Compound	System	Method	Remark	C 1s BE (vs. E_vac of the adsorbate-free surface, one-point calibration to experiment) [eV]
OH-terminated amorphous SiO2 (4.1 OH nm⁻²)	C atom (in a molecule with no bond to the surface; bonded to H, 2 C and Ru; one of 4 alike) of intact adsorbed tricarbonyl(1,3-cyclohexadiene)ruthenium, coverage 0.69 per nm²	HSE06 ΔSCF on r2SCAN+rVV10 geometries	its lab check passed, but had no case like this; one small patch, and a learned potential made the glass; the surface is metastable, as it has a lower form	289.78